otherwise hydrogen-terminated Si(001) 2x1 surface, reaction Cl* + H* → HCl(g) (recombinative desorption) with one atom from each of two neighbouring top atoms that aren't dimerised (SiH-Cl and GeH-H), 2.36 nm² surface cell / transition-state theory on rev-vdW-DF2//r²SCAN+rVV10 (remark: r2SCAN+rVV10 missed its lab check on barriers; a lower path may exist) / log10(k/s⁻¹) at 400 °C -0.2 / log10(k/s⁻¹) at 600 °C 2.8 / log10(k/s⁻¹) at 800 °C 4.7 / log10(k/s⁻¹) at 1000 °C 6.1
aqueous conversion of [MoO2(C4H3O6)(OH)(H2O)]²⁻ (distorted octahedral, singlet, ligand bound by 1 alcohol O and 1 carboxyl O, protonated at alcohol O) to [MoO2(C4H3O6)(OH)]²⁻ (octahedral, singlet, ligand bound by 1 alcohol O, 1 alcohol OH and 1 carboxyl O, protonated at coordinated alcohol O), balanced by liquid water; ligand, in any protonation state: L-tartrate / LC-ωPBE-D3(BJ)/SMD//B3LYP-D4 with no outer waters (remark: not checked against measurements) / ΔG° at 25 °C -1.5 kJ/mol
one Mg atom on free-standing pristine monolayer InSe / r²SCAN+rVV10 (remark: this method missed its lab check; may not be converged) / penetration transition-state energy vs. free atom 0.68 eV / formation energy of the pass-through transition state, referenced to bulk Mg 2.49 eV
B at the Σ11 (113)[1-10] symmetric tilt grain boundary in fcc Rh, interstitial, 8.35 solute atoms per nm² / PBEsol + Landauer transport (remark: the same calculation in r2SCAN missed its lab check on pure metals' clean boundaries; may not be converged) / additional specific resistance due to the solute 0.153 fΩ m² / specific resistance (resistance × area) 0.354 fΩ m² / mean electron reflectance 45.4 % / Landauer conductance divided by cross-sectional area 1.282 ×10¹⁵ S/m²
ZrO2(-111) (monoclinic, hydroxylated, bridging OH at 4.5 nm⁻²), surface Zr atom (bonded to 6 O, and to O of the adsorbate; 1.8 Å below the adsorbate-free surface's top heavy atom; one of 2 alike) beside reacted HCOOH (split into CHO2 (on Zr) and H (on O)), adsorption density 0.75 nm⁻² / r²SCAN on r²SCAN+rVV10 geometries (remark: other products may be lower) / ground-state QTAIM charge of Zr 2.65 e / Bader charge of Zr with the core hole (hole charge included) 2.70 e / range (max − min) of Zr 3d5/2 shifts over like atoms in the initial-state approximation 0.22 eV
am-InGaZnO4, In atom (bonded to 4 O and 1 H; to 5 O without the defect; 2.41 Å from the defect) at an O vacancy holding one H (charge +1; as H on metal; the missing O was bonded to 1 In, 1 Ga and 1 Zn; nearest metals Ga at 1.8 Å, Zn at 2.1 Å, In at 2.4 Å, Zn at 3.0 Å and Ga at 3.5 Å) / LAK on r²SCAN geometries (remark: such values missed their lab check, which had only other elements; a learned potential made the glass; includes a lasting rearrangement of the glass) / C_Q (e²qQ/h) of ¹¹⁵In -339 MHz
TiI4 adsorbed on amorphous Al2O3 with 7.2 OH per nm², coverage 0.90 per nm², intact / ωB97M-V//r²SCAN+rVV10 (remark: not checked against measurements; partly dissociated, with a bond stretched by over 18%; one small patch, and a learned potential made the glass; the surface is metastable, as it has a lower form; a bond of the surface opens) / adsorption energy E_ads (negative = exothermic) -1.96 eV
amorphous HfO2 bearing 6.7 OH groups per square nanometer, surface Hf atom (bonded to 6 O, and to N of the adsorbate; 3.2 Å below the adsorbate-free surface's top heavy atom) beside intact adsorbed imidazole, adsorption density 0.84 nm⁻² / HSE06 ΔSCF on r²SCAN+rVV10 geometries (remark: its lab check passed, but had no case like this; one small patch, and a learned potential made the glass; its calibration, in a metal, may not carry over; less sure for a transition metal in a compound) / Hf 4f7/2 XPS binding energy referred to the vacuum level of the surface before adsorption and calibrated to a single measured peak 20.76 eV
NbOI2-type NbOBr2 monolayer, biaxial strain: -2%, starting geometry for relaxation: polar / LDA (remark: not checked against measurements; it has no polar well) / valence band edge referenced to the upper vacuum level -5.842 eV / conduction band edge with respect to the vacuum level above the slab -5.168 eV
α-quartz SiO2(10-10) with 7.6 vicinal silanols per nm², etch step (*O)3Si(OH) + HF(g) + HF(g) → (*O)3SiF + HF(g) + H2O(g) (HF replacing OH, with a second HF as the proton's relay), 1.31 nm² surface cell / r²SCAN+rVV10 / slab HOMO energy vs. vacuum before the reaction step -8.50 eV / slab conduction band minimum (CBM) including surface states, relative to vacuum, before reaction -2.06 eV / highest occupied eigenvalue of the reacted slab, referenced to the vacuum level, with no gas-phase products present -8.35 eV / vacuum-aligned lowest unoccupied level of the product slab, free of gaseous products -2.04 eV
adsorbed Sb cluster of size n = 6 on Ru(0001), most stable structure located, not reacted with the substrate / PBEsol (remark: the same calculation in r2SCAN+rVV10 missed its lab check; a larger cell may hold a lower, longer shape) / energy gain per atom on clustering of isolated adatoms (positive if clustering is favorable) 0.00 eV / dissociation energy for loss of one atom as an isolated adatom -0.16 eV / Eb = (E_slab + n E_atom − E_cluster/slab)/n 4.91 eV / fragmentation energy, N → 4 + 2 atoms, both fragments adsorbed -0.28 eV / fragmentation energy, N → 3 + 3 atoms, both fragments adsorbed -0.39 eV
YRhB4 (space group Pbam), r2SCAN structure, axes c < a < b / r²SCAN with spin–orbit coupling + Boltzmann transport with a constant relaxation time (remark: the same calculation in r2SCAN missed its lab check on Hall coefficients for a constant mean free path; the mean Hall coefficient's sign depends on the scattering that is assumed) / low-field Hall coefficient R0 for H ∥ a at T = 295 K 2.68 ×10⁻¹⁰ m³/C / initial slope dρ_H/dB of the ordinary Hall resistivity for B ∥ b at 295 K (negative if electron-like) 5.98 ×10⁻¹⁰ m³/C / normal Hall coefficient at 295 K in a weak magnetic field parallel to c (negative for n-type conduction) -3.90 ×10⁻¹⁰ m³/C / direction-averaged initial slope dρ_H/dB of the ordinary Hall resistivity at 295 K (negative if electron-like) 1.58 ×10⁻¹⁰ m³/C
SnF4(001), reaction Sn* + 4 F* + 4 HCl(g) → Sn vacancy + SnCl4(g) + 4 HF(g) at a top Sn atom (originally bonded to 6 F), 1.65 nm² cell / RPBE//r²SCAN+rVV10 (remark: r2SCAN+rVV10 missed its lab check on which materials etch) / overall ΔE per removed atom 0.10 eV
Zr_Ni substitutional defect at the Σ9 (221)[1-10] symmetric tilt GB in NiAl (CsCl type), area per solute atom of 0.74 nm² / RPBE (remark: not checked against measurements; a lower, rearranged form isn't counted; the cut leaves faces that lie above the crystal's plain ones) / free-surface minus interface segregation energy per solute atom (Rice-Wang, negative = embrittling), with the most stable site on either fracture surface -1.17 eV
anatase TiO2 (space group I4_1/amd, #141), substitutional Ge impurity at the Ti site, charge 0, atom: Ti with 6 O at 1.91 to 2.03 Å, 3.0 Å from the defect / PBEsol ΔSCF on r²SCAN geometries (remark: such values missed their lab check, which had only other elements) / Ti 2p core-level shift (CLS) referenced to the ideal bulk crystal -0.04 eV
AlP (space group F-43m, #216), full 60° dislocation, Burgers vector 1/2⟨110⟩, line along ⟨110⟩, glide plane (111), core structure: glide set, with a 5/7 ring and a single period, dipole array with cores 19 Å apart / dielectric-dependent r²SCAN hybrid on r²SCAN geometries (remark: not checked against measurements) / E_core + Eel per unit length, mean of Al and P cores 1.172 eV/Å